r²SCAN+U+rVV10 predicts that Mg2CoBr6 (P-31m) has a mean Bader charge (Mg) of 1.71 e, a mean Bader charge (Co) of 1.14 e and a mean Bader charge (Br) of -0.76 e. r2SCAN predicts that La3Mg3Zn8 (Immm, no. 71) (remark: metallic, and in good metals electrons carry most of the heat) has a bulk over shear modulus of 1.96, a longitudinal sound speed of 4.21 km/s, a transverse sound speed of 2.32 km/s, a mean sound speed of 2.59 km/s, a Debye temperature of 279 K and a minimum lattice thermal conductivity of 0.65 W/(m K).